First-principles data

Compound  Symmetry  Functional  V/N [Å³ per atom]
Sn<sub>2</sub>Cd<sub>2</sub>P<sub>3</sub>Sb  C2, No. 5  PBEsol  27.1